DFT results

HSE06+D3(BJ) run on 1T-tin disulfide, platinum-for-tin substitution, site fraction 1/9 (remark: doubtful: it includes the strain energy of another functional's geometry) finished: substitutional energy = 0.11 eV
r²SCAN+rVV10 run on WO3 (P63/mcm), S substituting for O (next to 1 W), 1 in 18 finished: substitutional energy = 3.24 eV
HSE06 run on orthorhombic Pd₅Au₂Cu (Pbam), nickel-for-palladium substitution (site 3 of 3), site fraction 1/20 (remark: doubtful) finished: substitutional energy = -0.30 eV
SCAN run on monoclinic Ge₈SSe₅Te₂ (Pm), bismuth-for-tellurium substitution (site 2 of 2), site fraction 1/4 (remark: doubtful: it includes the strain energy of another functional's geometry) finished: substitutional energy = 1.40 eV